Computed values

tetragonal ordered Si₀.₅Ge₀.₅ in No. 119, neutral vacancy on the Si sublattice (VSi) (next to 4 Si), 30-atom supercell at -0.8% equibiaxial strain parallel to (001), Ge-rich growth conditions | DFT (PBEsol) | defect formation energy 3.25 eV
monoclinic ordered BiSbS₀.₅Te₂.₅ in No. 8, neutral vacancy on the Te sublattice (VTe) (site 1 of 5), 30-atom supercell, referenced to the pure elements | r2SCAN+D3(BJ) (remark: doubtful: it includes the strain energy of another functional's geometry) | defect formation energy 1.81 eV